When the Fe interstitial in wurtzite aluminum nitride (charge +2, no free-carrier scattering, 1e20 defects/cm³) is calculated with r2SCAN + T-matrix and Boltzmann transport (remark: this method missed its lab check on dopants that give free carriers; the defect's scattering is probably a little low), the average defect scattering rate of 2 THz phonons from the force-constant difference alone is 0.18 ns⁻¹, the average defect scattering rate of 3 THz phonons from the force-constant difference alone is 0.91 ns⁻¹, the average defect scattering rate of 4 THz phonons from the force-constant difference alone is 2.8 ns⁻¹, the average defect scattering rate of 6 THz phonons from the force-constant difference alone is 25 ns⁻¹, the average defect scattering rate of 8 THz phonons from the force-constant difference alone is 97 ns⁻¹ and the average defect scattering rate of 12 THz phonons from the force-constant difference alone is 110 ns⁻¹.
We ran GGA-PBEsol on anatase TiO2 with 2 Al for Ti and 1 O vacancy in 8 formula units (one quasi-random cell, stress-free, space group P-1) (remark: not checked against measurements; the anatase cell is partly reconstructed) and found that its lowest optical phonon frequency ω(Γ) for the 23-atom cell with no LO-TO correction is 66 cm-1 and its highest optic-mode wavenumber at the Brillouin-zone centre (cell of 23 atoms, LO–TO splitting omitted) is 939 cm-1.
When Ni4 on S-deficient monolayer MoS2 (freestanding, one S vacancy per 16 top S sites) (unreacted with the surface) is calculated with r2SCAN+rVV10 (remark: this method missed its lab check), the energy of the heaped or upright form less the flat-lying form is -0.11 eV.
We ran transition-state theory on optB88-vdW//r2SCAN+rVV10 on the reaction Hf(NMe2)4 → C8H23HfN4* + H* (by C-H scission; Hf(NMe2)4 = tetrakis(dimethylamido)hafnium) at a full inhibitor layer of 3-hexyne (bound by hexyne → C6H9* + ½ H2; 3.2 per nm²) on bare Ru(0001) (1.57 nm² cell, gas at 10 Pa) (remark: not checked against measurements; a product has no bond to the surface, and might desorb; with estimated vibrations) and found that its log10 of the reverse rate constant in s⁻¹ at 250 °C is 6.1.